## Σ9 (552)/(-1-12)[1-10] asymmetric tilt grain boundary in bcc W
r2SCAN results
shortest W-W contact: 2.46 Å